DFT results

According to PET-MAD-S 1.6 (machine-learned potential), Ag$_{2}$HgSnS$_{3}$Se (Cm, monoclinic) (+2% uniaxial strain along [010]) (remark: without LO-TO splitting) has a highest Γ-point phonon frequency of 316 cm⁻¹.